- Na2MgGeS4 [Pc]: r2SCAN+rVV10 net spin moment 0.00 μ_B/atom
- RuFeBa₂O₆ [#225]: DFT-r2SCAN net spin moment 0.00 μ_B/atom
- Eu3Cu2P3 [R-3m]: DFT-r2SCAN net spin moment 2.51 μ_B/atom
- Sc3V2Ni15 [R-3m]: DFT-PBE net spin moment 0.00 μ_B/atom
- K4SBr2 [R-3m]: r2SCAN+rVV10 net spin moment 0.00 μ_B/atom
- C₄N₄Te₄ [#12]: HSE06+D3 net spin moment 0.00 μ_B/atom
- beta-NaS: DFT-HSE06 net spin moment 0.00 μ_B/atom
- InTl₄Br₅ [#166]: r2SCAN+rVV10 net spin moment 0.00 μ_B/atom